Calculated properties

Within r²SCANh, delafossite CuCoO₂ [R3̄m, rhombohedral] is found to have a calculated band gap of 2.04 eV. the trigonal ZrTaAsS(101̄0) surface [P3m1, trigonal] was studied in r²SCAN+rVV10, where its surface energy equals 2.05 J/m². monoclinic RbGaSi₇P₂ [Pm, monoclinic] was studied in Boltzmann equation in r²SCAN, where its share of the lattice thermal conductivity that is tunnelling between modes at 300 K by the Boltzmann equation in r2SCAN equals 1.92 % and its mean width of the phonons, as a share of their frequency, in r2SCAN at 300 K equals 0.6 %. Within r2SCAN, monoclinic Sc₆O₅ [C2/m, monoclinic] is found to have a net magnetic moment of 0.00 μB per atom. Within r²SCAN+rVV10, trigonal TiTeS [P3m1, trigonal] is found to have a plasma frequency along a of 2.04 eV, a plasma frequency along b of 2.04 eV, a plasma frequency along c of 0.54 eV and a highest plasma frequency of any direction of 2.04 eV. Within r2SCAN, zirconium nickel stannide half-Heusler is found to have a net magnetic moment of 0.00 μB per atom. Within HSE06, trigonal indium tellurate [P312, trigonal] is found to have a net magnetic moment of 0.00 μB per atom. Within Boltzmann equation in PET-MAD, on a structure that the potential relaxed and DFT didn't, hexagonal Zn₂Mo₃O₈ [P6₃mc, hexagonal] (temperature: 300) is found to have a share of the lattice thermal conductivity that is tunnelling between modes at 300 K by the Boltzmann equation in a learned potential of 3.19 %, a share of the heat-carrying phonons' scattering that is by four-phonon collisions at 300 K by the Boltzmann equation in a learned potential of 5.4 %, a free path beyond which half of the heat is carried at 300 K by the Boltzmann equation in a learned potential of 53.0 nm, a lattice thermal conductivity along a at 300 K by the Boltzmann equation in a learned potential of 10.87 W/(m K), a lattice thermal conductivity along b at 300 K by the Boltzmann equation in a learned potential of 10.87 W/(m K) and a lattice thermal conductivity along c at 300 K by the Boltzmann equation in a learned potential of 6.24 W/(m K).